Calculated properties

Compound, Symmetry, System, Theory, Remark, Density of states within about 0.4 eV of the Fermi energy [states/eV per atom]
RuNi3Si8, Cmmm, -, DFT-LDA, -, 0.253
Zn5Ag5Sr2, "P6mm, No. 183", "palladium substitutional on silver (Pd_Ag) (6-fold site), 20% Pd-doped", DFT (PBEsol), doubtful, 0.478